First-principles data

Q: What does r²SCAN give for an additional B atom in a-Ta2N (in one cell, at the highest saddle of the easiest endless path, with nearby atoms N 1.55, Ta 2.19, Ta 2.20, Ta 2.31, Ta 2.33, Ta 2.34, Ta 2.77 Å away) (remark: a learned potential made the glass; no mode is imaginary here, as the unstable one also moves the host)?
A: The ω_min of the three B vibrational modes in the frozen-host approximation is 452 1/cm, the frozen-host B vibrational frequency ν2 (second of three in ascending order) is 582 1/cm and the B vibrational frequency (frozen host, highest of three modes) is 786 1/cm.